First-principles data

Calculations on AlLaCa₂N (Cmmm) with PBEsol yield a volume of 24 Å³/atom.
Calculations on the (010) surface of Au2Al (Cmc21) (4.4 Å film) with BEEF-vdW (remark: doubtful: it includes the strain energy of another functional's geometry) yield a surface energy of 0.8 J/m2.
Calculations on Ni₆Sc₂Si (C2/m) with SevenNet-l3i5 (machine-learned potential) yield a lowest optical phonon at the zone centre (negative if imaginary) of 101.9 cm⁻¹.
Calculations on the neutral point defect V_Pd in Cu₉Pd₂Pt (P4/mmm) (48-atom cell) with PBEsol yield a density of states within about 0.4 eV of the Fermi level of 0.409 states/eV per atom.
With PBEsol, we obtain for NbVO₄ (Pmma) a volume of 18 Å³/atom.
Calculations on the (001) In₂Ca₄O surface (I4₁/amd) (13.7 Å film) with BEEF-vdW (remark: doubtful: it includes the strain energy of another functional's geometry) yield a surface energy of 0.7 J/m2.
With MS2, we obtain for Y₂Ge₃ (C2/m) a density of states within about 0.4 eV of the Fermi level of 0.365 states/eV per atom.
With DD-r2SCANH, we obtain for the point defect Zn_V in VMgO₃ (Cmcm) (25% Zn) a computed gap between filled and empty levels of 4.076 eV, a net spin moment of the cell of 1 μB and a largest spin moment on one atom of 0.799 μB.